Simulation summary

hcp strontium / r2SCAN+D4 / D(E) averaged from about 0.2 eV below to about 0.2 eV above EF: 1.344 states/eV per atom / mean Fermi speed: 3.190 10⁵ m/s
CuC2N2S2 (P-1), neutral Cu vacancy (V_Cu), 28-atom cell / PBE+D3(BJ) / D(E) averaged from about 0.4 eV below to about 0.4 eV above EF: 0.350 states/eV per atom
tin(IV) oxide (SnO2) (P3_221), (0001) surface plane, 10.4 Å film / PBEsol / average nearest-neighbour interatomic distance: 1.945 Å / slab thickness between the outermost nuclei: 8.198 Å / shortest interatomic contact: 1.922 Å
InGaN2 (P3m1) / LDA / unit cell dimension a: 3.324 Å / cell parameter along the c axis: 16.38 Å
TiZrCN (P4/mmm), (1 1 0) surface plane, 4.5 Å film / r2SCAN / work function: 2.69 eV
Hf2S2SeTe (P3m1), neutral Hf vacancy (V_Hf) (6-fold site), 24-atom cell / rVV10 (remark: doubtful: the cell, or its vacuum, may be too small for this result) / avg. 1NN radial relaxation around the defect (+ outward, − inward): 0.205 Å / largest host-atom relaxation distance: 1.046 Å
Mg3ZnO4 (Pmm2), F on the O site (F_O) (site 4 of 4), 1 in 16 / SCAN (remark: doubtful: it includes the strain energy of another functional's geometry) / energy of substitution: 1.12 eV
AuCuSn8 (C222), (1 0 0) surface plane, 6.7 Å film / r2SCAN / work function: 4.04 eV
Li3ZnSn (R3m), (11-20) surface plane, 6.8 Å film / PBE / γ_surf: 0.64 J m-2
6R-plumbous iodide, isolated sheet, 1 layer / revPBE+D3(BJ) / formation enthalpy: -0.87 eV per atom
NaAgSc2Te2Se2 (P4/mmm), Ni on the Ag site (Ni_Ag), 1 in 4 / PBE / D(E) averaged from about 0.4 eV below to about 0.4 eV above EF: 0.311 states/eV per atom / spin polarization near EF: 1.59 % / net spin magnetization integrated over the cell: 1.501 μB / maximum spin magnetic moment on a single atom: 0.843 μB
1T-hafnium(IV) sulfide, isolated sheet, 4 layers / PBE+D3(BJ) / cleavage energy: 0.42 J m-2
ZrP2 (Pnma), (010) surface, 7.0 Å film / MACE-MPA-0 (machine-learned potential) / γ_surf: 1.29 J m-2
Hf3Zr3Si2O16 (F222) / PBEsol / ΔE_mix vs. P-43m Zr3SiO8 and P-43m Hf3SiO8: 0.674 meV atom⁻¹
LaYAl2O6 (R32), neutral O vacancy (V_O) (6-fold site), 40-atom cell / PBEsol / avg. 1NN radial relaxation around the defect (+ outward, − inward): -0.007 Å / largest host-atom relaxation distance: 0.251 Å
SnGe4 (Imm2) / PBE / formation enthalpy: 0.04 eV per atom